{"compound": "the gas-phase reaction NbF5(NCMe) → NbF5 + MeCN", "system": "NCMe: acetonitrile", "method": "ωB97M-V//PBE0-D3(BJ)", "remark": "not checked against measurements", "ΔrG (500 K, 1 bar) [kJ/mol]": 11, "ΔrG (700 K, 1 bar) [kJ/mol]": -18}